DFT results

| Crystal | Space group | System | Functional | Remark | Vacuum work function [eV] |
|---|---|---|---|---|---|
| AlC2MgV4 | P-6m2 | (11-20) surface, d_slab = 5.8 Å | HSE06 hybrid DFT | - | 3.51 |
| As2GaIn2Sb | P-3m1 | (10-10) surface, d_slab = 3.4 Å | r2SCAN meta-GGA | - | 4.46 |
| MoPt6Ni5 | - | (001) film, about 11 Å thick ({110} on the underlying tetragonal axes) | r2SCAN meta-GGA | doubtful | 5.11 |
| Ir8Mo | I4/mmm | (100) surface, d_slab = 16.3 Å | r2SCAN+SOC | - | 4.83 |
| Cu2YZn | Pnma | (100) surface, d_slab = 10.2 Å | HSE12+SOC | - | 4.04 |
| VHf3NbC5 | Imm2 | (010) surface, 4.5 Å film | HSE06 hybrid DFT | - | 3.06 |
| N4W3Zr3 | C2 | (100) surface, d_slab = 15.7 Å | DFT (PBEsol) | - | 3.40 |
| CoGeHf | Pnma | (100) surface, d_slab = 12.8 Å | DFT (PBEsol) | - | 4.78 |
| Au3Ag4 | Immm | (010) surface, 4.1 Å film | HSE12s | doubtful | 4.57 |
| Ag2LaMg | P6_3/mmc | (10-10) surface, d_slab = 8.3 Å | DFT (PBEsol) | - | 3.24 |
| Ag4Zr | - | thin (001)-oriented layer, around 14 Å thick, {110} surface in the parent cubic setting | r2SCAN meta-GGA | - | 3.41 |
| MoNbP3Ta | Amm2 | (010) surface, d_slab = 8.1 Å | HSE06 hybrid DFT | doubtful: the cells may differ in a second way, such as a distortion that only some of them made, so their differences needn't come from the stated change | 4.31 |